First-principles data

With phonons alone in r²SCAN, at 300 K, we obtain for orthorhombic Co2NiGaGe2 (space group Cmmm, #65) (spin-orbit: if heavy) a phonon contribution to the electrical resistivity at 300 K at the r2SCAN level, with any spin-orbit coupling (SOC) correction included of 7.75 μΩ·cm and a conduction-electron mean free path at 300 K calculated with r2SCAN plus any correction for spin-orbit interaction of 15.2 nm.
Calculations on B2 rhodium aluminide (spin-orbit: if heavy) with phonons alone in r²SCAN, at 300 K yield a phonon contribution to the electrical resistivity at 300 K at the r2SCAN level, with any spin-orbit coupling (SOC) correction included of 4.19 μΩ·cm and a conduction-electron mean free path at 300 K calculated with r2SCAN plus any correction for spin-orbit interaction of 59.0 nm.
With phonons alone in r²SCAN, at 300 K, we obtain for trigonal Cs2Cl (space group P-3m1, #164) (spin-orbit: if heavy) (remark: relaxed again to a volume 8% larger than its try's) a phonon contribution to the electrical resistivity at 300 K at the r2SCAN level, with any spin-orbit coupling (SOC) correction included of 11.05 μΩ·cm and a conduction-electron mean free path at 300 K calculated with r2SCAN plus any correction for spin-orbit interaction of 56.1 nm.
With the Boltzmann equation for a metal (on r²SCAN's electron-phonon coupling, with PBEsol's spin-orbit correction), we obtain for tetragonal Mg4PdPtAg2 (space group P4/mmm, #123) (spin-orbit: if heavy) a phonon contribution to the electrical resistivity at 300 K at the r2SCAN level, with any spin-orbit coupling (SOC) correction included of 5.80 μΩ·cm, a r2SCAN electron-phonon resistivity at 300 K in the lowest-resistivity direction, including any SOC correction of 5.67 μΩ·cm, a ratio of worst-direction to best-direction resistivity in r2SCAN, after any SOC correction of 1.07, a conduction-electron mean free path at 300 K calculated with r2SCAN plus any correction for spin-orbit interaction of 18.7 nm, a τ_Drude(300 K) of 16.2 fs and a line resistivity at 8 nm linewidth and 300 K (square cross-section, r2SCAN with any spin-orbit coupling correction) of 16.7 μΩ·cm.
Calculations on Sc4N3 (space group C2/m) (spin-orbit: if heavy) with phonons alone in r²SCAN, at 300 K yield a phonon contribution to the electrical resistivity at 300 K at the r2SCAN level, with any spin-orbit coupling (SOC) correction included of 26.76 μΩ·cm and a conduction-electron mean free path at 300 K calculated with r2SCAN plus any correction for spin-orbit interaction of 10.5 nm.
With phonons alone in r²SCAN, at 300 K, we obtain for orthorhombic Zr3Zn4Al5 (space group Pmmm, #47) (spin-orbit: if heavy) a phonon contribution to the electrical resistivity at 300 K at the r2SCAN level, with any spin-orbit coupling (SOC) correction included of 8.96 μΩ·cm and a conduction-electron mean free path at 300 K calculated with r2SCAN plus any correction for spin-orbit interaction of 18.1 nm.
With phonons alone in r²SCAN, at 300 K, we obtain for tetragonal Ni2Cu3Zn4Ga (space group P4/mmm, #123) (spin-orbit: if heavy) a phonon contribution to the electrical resistivity at 300 K at the r2SCAN level, with any spin-orbit coupling (SOC) correction included of 6.55 μΩ·cm and a conduction-electron mean free path at 300 K calculated with r2SCAN plus any correction for spin-orbit interaction of 13.7 nm.
Calculations on hexagonal Mg2HfB6 (space group P6/mmm, #191) (spin-orbit: if heavy) with the Boltzmann equation for a metal (on r²SCAN's electron-phonon coupling, with PBEsol's spin-orbit correction) yield a phonon contribution to the electrical resistivity at 300 K at the r2SCAN level, with any spin-orbit coupling (SOC) correction included of 10.92 μΩ·cm, a r2SCAN electron-phonon resistivity at 300 K in the lowest-resistivity direction, including any SOC correction of 9.44 μΩ·cm, a ratio of worst-direction to best-direction resistivity in r2SCAN, after any SOC correction of 1.68, a conduction-electron mean free path at 300 K calculated with r2SCAN plus any correction for spin-orbit interaction of 15.3 nm, a r2SCAN Drude scattering time τ of electrons at 300 K, including any SOC correction of 17.0 fs and a line resistivity at 8 nm linewidth and 300 K (square cross-section, r2SCAN with any spin-orbit coupling correction) of 22.6 μΩ·cm.
Calculations on Ta2AlC MAX phase (spin-orbit: if heavy) with the Boltzmann equation for a metal (on r²SCAN's electron-phonon coupling, with PBEsol's spin-orbit correction) yield a phonon contribution to the electrical resistivity at 300 K at the r2SCAN level, with any spin-orbit coupling (SOC) correction included of 16.13 μΩ·cm, a minimum eigenvalue of the electron-phonon resistivity tensor ρ_e-ph at 300 K of 11.53 μΩ·cm, a ratio of the largest to the smallest principal resistivity of 6.98, a conduction-electron mean free path at 300 K calculated with r2SCAN plus any correction for spin-orbit interaction of 9.3 nm, a r2SCAN Drude scattering time τ of electrons at 300 K, including any SOC correction of 12.9 fs and a line resistivity at 8 nm linewidth and 300 K (square cross-section, r2SCAN with any spin-orbit coupling correction) of 19.5 μΩ·cm.
Calculations on cubic Mg2PtAg (space group Fm-3m, #225) (spin-orbit: if heavy) with the Boltzmann equation for a metal (on r²SCAN's electron-phonon coupling, with PBEsol's spin-orbit correction) yield a phonon contribution to the electrical resistivity at 300 K at the r2SCAN level, with any spin-orbit coupling (SOC) correction included of 5.37 μΩ·cm, a r2SCAN electron-phonon resistivity at 300 K in the lowest-resistivity direction, including any SOC correction of 5.37 μΩ·cm, a ratio of worst-direction to best-direction resistivity in r2SCAN, after any SOC correction of 1.00, a conduction-electron mean free path at 300 K calculated with r2SCAN plus any correction for spin-orbit interaction of 20.3 nm, a τ_Drude(300 K) of 16.5 fs and a line resistivity at 8 nm linewidth and 300 K (square cross-section, r2SCAN with any spin-orbit coupling correction) of 17.5 μΩ·cm.
Calculations on trigonal Ta2CSe2 (space group P-3m1, #164) (spin-orbit: if heavy) with the Boltzmann equation for a metal (on r²SCAN's electron-phonon coupling, with PBEsol's spin-orbit correction) yield a phonon contribution to the electrical resistivity at 300 K at the r2SCAN level, with any spin-orbit coupling (SOC) correction included of 53.31 μΩ·cm, a r2SCAN electron-phonon resistivity at 300 K in the lowest-resistivity direction, including any SOC correction of 35.98 μΩ·cm, a ratio of worst-direction to best-direction resistivity in r2SCAN, after any SOC correction of 40.85, an electron mean free path λ (300 K) of 6.7 nm, a r2SCAN Drude scattering time τ of electrons at 300 K, including any SOC correction of 9.7 fs and a line resistivity at 8 nm linewidth and 300 K (square cross-section, r2SCAN with any spin-orbit coupling correction) of 52.0 μΩ·cm.
With the Boltzmann equation for a metal (on r²SCAN's electron-phonon coupling, with PBEsol's spin-orbit correction), we obtain for orthorhombic CoNiPtSi6 (space group Imm2, #44) (spin-orbit: if heavy) a phonon contribution to the electrical resistivity at 300 K at the r2SCAN level, with any spin-orbit coupling (SOC) correction included of 9.40 μΩ·cm, a r2SCAN electron-phonon resistivity at 300 K in the lowest-resistivity direction, including any SOC correction of 8.78 μΩ·cm, a ratio of worst-direction to best-direction resistivity in r2SCAN, after any SOC correction of 1.13, an electron mean free path λ (300 K) of 24.2 nm, a r2SCAN Drude scattering time τ of electrons at 300 K, including any SOC correction of 23.9 fs and a line resistivity at 8 nm linewidth and 300 K (square cross-section, r2SCAN with any spin-orbit coupling correction) of 33.8 μΩ·cm.
Calculations on rhombohedral Li2La2Se3 (space group R-3m, #166) (spin-orbit: if heavy) with phonons alone in r²SCAN, at 300 K yield a phonon contribution to the electrical resistivity at 300 K at the r2SCAN level, with any spin-orbit coupling (SOC) correction included of 61.24 μΩ·cm and a conduction-electron mean free path at 300 K calculated with r2SCAN plus any correction for spin-orbit interaction of 6.1 nm.
Calculations on YSn2 (space group Cmcm) (spin-orbit: if heavy) with the Boltzmann equation for a metal (on r²SCAN's electron-phonon coupling, with PBEsol's spin-orbit correction) yield a phonon contribution to the electrical resistivity at 300 K at the r2SCAN level, with any spin-orbit coupling (SOC) correction included of 22.33 μΩ·cm, a r2SCAN electron-phonon resistivity at 300 K in the lowest-resistivity direction, including any SOC correction of 16.06 μΩ·cm, a ratio of worst-direction to best-direction resistivity in r2SCAN, after any SOC correction of 2.06, a conduction-electron mean free path at 300 K calculated with r2SCAN plus any correction for spin-orbit interaction of 7.8 nm, a τ_Drude(300 K) of 9.1 fs and a line resistivity at 8 nm linewidth and 300 K (square cross-section, r2SCAN with any spin-orbit coupling correction) of 30.4 μΩ·cm.
Calculations on cubic HfZrOs2 (space group Fm-3m, #225) (spin-orbit: if heavy) with the Boltzmann equation for a metal (on r²SCAN's electron-phonon coupling, with PBEsol's spin-orbit correction) yield a phonon contribution to the electrical resistivity at 300 K at the r2SCAN level, with any spin-orbit coupling (SOC) correction included of 5.15 μΩ·cm, a r2SCAN electron-phonon resistivity at 300 K in the lowest-resistivity direction, including any SOC correction of 5.15 μΩ·cm, a ratio of worst-direction to best-direction resistivity in r2SCAN, after any SOC correction of 1.00, a conduction-electron mean free path at 300 K calculated with r2SCAN plus any correction for spin-orbit interaction of 61.5 nm, a r2SCAN Drude scattering time τ of electrons at 300 K, including any SOC correction of 60.7 fs and a line resistivity at 8 nm linewidth and 300 K (square cross-section, r2SCAN with any spin-orbit coupling correction) of 35.9 μΩ·cm.
Calculations on Pt2SbTe2 (space group P63/mmc) (spin-orbit: if heavy) with the Boltzmann equation for a metal (on r²SCAN's electron-phonon coupling, with PBEsol's spin-orbit correction) yield a phonon contribution to the electrical resistivity at 300 K at the r2SCAN level, with any spin-orbit coupling (SOC) correction included of 42.45 μΩ·cm, a minimum eigenvalue of the electron-phonon resistivity tensor ρ_e-ph at 300 K of 36.54 μΩ·cm, a ratio of the largest to the smallest principal resistivity of 1.72, a conduction-electron mean free path at 300 K calculated with r2SCAN plus any correction for spin-orbit interaction of 6.8 nm, a r2SCAN Drude scattering time τ of electrons at 300 K, including any SOC correction of 12.6 fs and a line resistivity at 8 nm linewidth and 300 K (square cross-section, r2SCAN with any spin-orbit coupling correction) of 62.9 μΩ·cm.
With phonons alone in r²SCAN, at 300 K, we obtain for Zr2InC MAX phase (space group P63/mmc, #194) (spin-orbit: if heavy) a phonon contribution to the electrical resistivity at 300 K at the r2SCAN level, with any spin-orbit coupling (SOC) correction included of 15.24 μΩ·cm and a conduction-electron mean free path at 300 K calculated with r2SCAN plus any correction for spin-orbit interaction of 14.1 nm.
Calculations on tetragonal ScTiRu2 (space group P4/mmm, #123) (spin-orbit: if heavy) with phonons alone in r²SCAN, at 300 K yield a phonon contribution to the electrical resistivity at 300 K at the r2SCAN level, with any spin-orbit coupling (SOC) correction included of 4.90 μΩ·cm and a conduction-electron mean free path at 300 K calculated with r2SCAN plus any correction for spin-orbit interaction of 23.9 nm.
Calculations on Mg3Al3B10O (space group R3m) (spin-orbit: if heavy) with phonons alone in r²SCAN, at 300 K yield a phonon contribution to the electrical resistivity at 300 K at the r2SCAN level, with any spin-orbit coupling (SOC) correction included of 4.18 μΩ·cm and a conduction-electron mean free path at 300 K calculated with r2SCAN plus any correction for spin-orbit interaction of 65.1 nm.
With the Boltzmann equation for a metal (on r²SCAN's electron-phonon coupling, with PBEsol's spin-orbit correction), we obtain for monoclinic LaInBi2 (space group P21/m, #11) (spin-orbit: if heavy) a phonon contribution to the electrical resistivity at 300 K at the r2SCAN level, with any spin-orbit coupling (SOC) correction included of 49.09 μΩ·cm, a r2SCAN electron-phonon resistivity at 300 K in the lowest-resistivity direction, including any SOC correction of 33.91 μΩ·cm, a ratio of worst-direction to best-direction resistivity in r2SCAN, after any SOC correction of 10.85, a conduction-electron mean free path at 300 K calculated with r2SCAN plus any correction for spin-orbit interaction of 7.0 nm, a r2SCAN Drude scattering time τ of electrons at 300 K, including any SOC correction of 9.5 fs and a line resistivity at 8 nm linewidth and 300 K (square cross-section, r2SCAN with any spin-orbit coupling correction) of 62.7 μΩ·cm.
With phonons alone in r²SCAN, at 300 K, we obtain for tetragonal Ti3Mo5Rh2 (space group P4/mmm, #123) (spin-orbit: if heavy) a phonon contribution to the electrical resistivity at 300 K at the r2SCAN level, with any spin-orbit coupling (SOC) correction included of 42.68 μΩ·cm and a conduction-electron mean free path at 300 K calculated with r2SCAN plus any correction for spin-orbit interaction of 3.7 nm.
With phonons alone in r²SCAN, at 300 K, we obtain for V2Mo3 (space group R-3m) (spin-orbit: if heavy) a phonon contribution to the electrical resistivity at 300 K at the r2SCAN level, with any spin-orbit coupling (SOC) correction included of 7.30 μΩ·cm and a conduction-electron mean free path at 300 K calculated with r2SCAN plus any correction for spin-orbit interaction of 12.3 nm.
Calculations on ScZrGeTe (space group R3m) (spin-orbit: if heavy) with the Boltzmann equation for a metal (on r²SCAN's electron-phonon coupling, with PBEsol's spin-orbit correction) yield a phonon contribution to the electrical resistivity at 300 K at the r2SCAN level, with any spin-orbit coupling (SOC) correction included of 32.37 μΩ·cm, a r2SCAN electron-phonon resistivity at 300 K in the lowest-resistivity direction, including any SOC correction of 24.97 μΩ·cm, a ratio of worst-direction to best-direction resistivity in r2SCAN, after any SOC correction of 3.18, a conduction-electron mean free path at 300 K calculated with r2SCAN plus any correction for spin-orbit interaction of 5.7 nm, a r2SCAN Drude scattering time τ of electrons at 300 K, including any SOC correction of 10.3 fs and a line resistivity at 8 nm linewidth and 300 K (square cross-section, r2SCAN with any spin-orbit coupling correction) of 39.8 μΩ·cm.
Calculations on cubic TaMo (space group Pm-3m, #221) (spin-orbit: if heavy) with the Boltzmann equation for a metal (on r²SCAN's electron-phonon coupling, with PBEsol's spin-orbit correction) yield a phonon contribution to the electrical resistivity at 300 K at the r2SCAN level, with any spin-orbit coupling (SOC) correction included of 4.53 μΩ·cm, a r2SCAN electron-phonon resistivity at 300 K in the lowest-resistivity direction, including any SOC correction of 4.53 μΩ·cm, a ratio of worst-direction to best-direction resistivity in r2SCAN, after any SOC correction of 1.00, a conduction-electron mean free path at 300 K calculated with r2SCAN plus any correction for spin-orbit interaction of 16.7 nm, a r2SCAN Drude scattering time τ of electrons at 300 K, including any SOC correction of 17.4 fs and a square-wire resistivity ρ (w = 8 nm, T = 300 K) of 14.2 μΩ·cm.
With the Boltzmann equation for a metal (on r²SCAN's electron-phonon coupling, with PBEsol's spin-orbit correction), we obtain for tetragonal Y2BiTe2 (space group P4/nmm, #129) (spin-orbit: if heavy) a phonon contribution to the electrical resistivity at 300 K at the r2SCAN level, with any spin-orbit coupling (SOC) correction included of 26.94 μΩ·cm, a minimum eigenvalue of the electron-phonon resistivity tensor ρ_e-ph at 300 K of 18.02 μΩ·cm, a ratio of the largest to the smallest principal resistivity of 150.85, a conduction-electron mean free path at 300 K calculated with r2SCAN plus any correction for spin-orbit interaction of 12.8 nm, a r2SCAN Drude scattering time τ of electrons at 300 K, including any SOC correction of 12.5 fs and a line resistivity at 8 nm linewidth and 300 K (square cross-section, r2SCAN with any spin-orbit coupling correction) of 46.5 μΩ·cm.
With phonons alone in r²SCAN, at 300 K, we obtain for AlB2-type TiB2 (space group P6/mmm) (spin-orbit: if heavy) a phonon contribution to the electrical resistivity at 300 K at the r2SCAN level, with any spin-orbit coupling (SOC) correction included of 6.69 μΩ·cm and a conduction-electron mean free path at 300 K calculated with r2SCAN plus any correction for spin-orbit interaction of 37.8 nm.
Calculations on orthorhombic SrPt2AuO6 (space group Cmmm, #65) (spin-orbit: if heavy) with the Boltzmann equation for a metal (on r²SCAN's electron-phonon coupling, with PBEsol's spin-orbit correction) yield a phonon contribution to the electrical resistivity at 300 K at the r2SCAN level, with any spin-orbit coupling (SOC) correction included of 117.54 μΩ·cm, a minimum eigenvalue of the electron-phonon resistivity tensor ρ_e-ph at 300 K of 62.05 μΩ·cm, a ratio of the largest to the smallest principal resistivity of 4.68, a conduction-electron mean free path at 300 K calculated with r2SCAN plus any correction for spin-orbit interaction of 3.0 nm, a r2SCAN Drude scattering time τ of electrons at 300 K, including any SOC correction of 10.6 fs and a line resistivity at 8 nm linewidth and 300 K (square cross-section, r2SCAN with any spin-orbit coupling correction) of 74.4 μΩ·cm.
Calculations on YSc2Ti3B12 (space group P6/mmm) (spin-orbit: if heavy) with phonons alone in r²SCAN, at 300 K yield a phonon contribution to the electrical resistivity at 300 K at the r2SCAN level, with any spin-orbit coupling (SOC) correction included of 8.23 μΩ·cm and a conduction-electron mean free path at 300 K calculated with r2SCAN plus any correction for spin-orbit interaction of 15.7 nm.
With the Boltzmann equation for a metal (on r²SCAN's electron-phonon coupling, with PBEsol's spin-orbit correction), we obtain for rhombohedral PbSc3Te6 (space group R-3, #148) (spin-orbit: if heavy) a phonon contribution to the electrical resistivity at 300 K at the r2SCAN level, with any spin-orbit coupling (SOC) correction included of 65.30 μΩ·cm, a minimum eigenvalue of the electron-phonon resistivity tensor ρ_e-ph at 300 K of 43.97 μΩ·cm, a ratio of the largest to the smallest principal resistivity of 49.71, a conduction-electron mean free path at 300 K calculated with r2SCAN plus any correction for spin-orbit interaction of 8.6 nm, a r2SCAN Drude scattering time τ of electrons at 300 K, including any SOC correction of 19.3 fs and a line resistivity at 8 nm linewidth and 300 K (square cross-section, r2SCAN with any spin-orbit coupling correction) of 71.4 μΩ·cm.
Calculations on hexagonal ScTiB4 (space group P6/mmm, #191) (spin-orbit: if heavy) with phonons alone in r²SCAN, at 300 K yield a phonon contribution to the electrical resistivity at 300 K at the r2SCAN level, with any spin-orbit coupling (SOC) correction included of 11.07 μΩ·cm and a conduction-electron mean free path at 300 K calculated with r2SCAN plus any correction for spin-orbit interaction of 15.7 nm.
With phonons alone in r²SCAN, at 300 K, we obtain for trigonal Li2CaN (space group P3m1, #156) (spin-orbit: if heavy) a phonon contribution to the electrical resistivity at 300 K at the r2SCAN level, with any spin-orbit coupling (SOC) correction included of 28.25 μΩ·cm and a conduction-electron mean free path at 300 K calculated with r2SCAN plus any correction for spin-orbit interaction of 12.4 nm.
With the Boltzmann equation for a metal (on r²SCAN's electron-phonon coupling, with PBEsol's spin-orbit correction), we obtain for TiP-type hafnium phosphide (spin-orbit: if heavy) a phonon contribution to the electrical resistivity at 300 K at the r2SCAN level, with any spin-orbit coupling (SOC) correction included of 32.62 μΩ·cm, a r2SCAN electron-phonon resistivity at 300 K in the lowest-resistivity direction, including any SOC correction of 27.69 μΩ·cm, a ratio of worst-direction to best-direction resistivity in r2SCAN, after any SOC correction of 1.83, a conduction-electron mean free path at 300 K calculated with r2SCAN plus any correction for spin-orbit interaction of 9.5 nm, a r2SCAN Drude scattering time τ of electrons at 300 K, including any SOC correction of 16.2 fs and a square-wire resistivity ρ (w = 8 nm, T = 300 K) of 48.4 μΩ·cm.